Calculated properties

At the ωB97M-V//r²SCAN+rVV10 level, the etch step (*Si)2(*SiH)SiH + NH3(g) → (*Si)(*SiH)SiH(NH2) + *SiH (NH3 breaking the Si-Si back bond) on Si(100)-(2×1), with one H on each dimer atom (1.18 nm² cell) (remark: r2SCAN+rVV10 missed its lab check on barriers; a higher saddle may lie on the way) shows an Ea from the adsorbed state of 1.65 eV, an ETS relative to the separated reactants of 1.34 eV, an energy barrier for the back reaction of 1.12 eV and a largest cumulative energy rise between any state and a later one on the reaction pathway of 1.65 eV.